NiMn2Se4 (space group C2/m, no. 12) by r2SCAN+rVV10 -> max. atomic moment 3.84 μB, μ0M 0.52 T, absolute spin polarisation at the Fermi level 93 %, magnetic energy difference ΔE = E_other − EFM (lowest-energy other order) -24.4 meV per magnetic atom